Simulation summary

According to PBE, Cu5NiSn2 (Pm) (under uniaxial strain of +1.6% in the [001] direction) has a DOS within ~0.2 eV of E_F of 0.353 states/eV per atom.
At the LDA level, zinc-blende Si0.5Ge0.5 (F-43m) (+2% strain along [111], no Poisson relaxation) shows a calculated direct band gap of 1.085 eV.
According to PBE+D3(BJ), ordered Hf0.5Zr0.5Cl4 (P2) (biaxially strained by +3% in the (001) plane) (remark: doubtful) has a hole conductivity effective mass (directional harmonic mean) of 2.268 m0.
According to optB86b-vdW, GeTaCSn (Pmm2) has a DOS within ~0.2 eV of E_F of 0.552 states/eV per atom and a mean magnitude of the group velocity on the Fermi surface of 4.670 10⁵ m/s.
At the rev-vdW-DF2 level, MoSe4Zr (P-6m2) (biaxially strained by +2% in the (0001) plane) shows a strain energy per atom of 9.276 meV per atom and an average in-plane stress (σ_xx + σ_yy)/2 (tensile > 0) of 3.237 GPa.
According to MACE-MPA-0 (machine-learned potential), Ge2PbSn (P-4m2) has an arithmetic mean of the Voigt and Reuss shear moduli of 14.79 GPa, a Young's modulus (Voigt–Reuss–Hill average) of 39.07 GPa, a C11 of 60.79 GPa, a C12 of 19.17 GPa, a C13 of 29.72 GPa and a C33 of 48.75 GPa.
According to MACE-MPA-0 (machine-learned potential), ordered Zr0.5Hf0.5O2 (P4/mmm) (at p = 10 GPa) has a softest optical mode frequency at q = 0 (negative if unstable) of -163.2 1/cm.
According to EAM (force field), L12-ordered Au3Fe (remark: not the ground state; without LO-TO splitting) has a top zone-centre optical mode of 181 1/cm.